First-principles data

tetragonal C₂HgN₂ (I-42d) by GLLB-SC -> electron effective mass m* 1.59 m_e
monoclinic molybdenum dioxide (MoO₂) (C2/m) by BLYP -> calculated band-gap energy 0.00 eV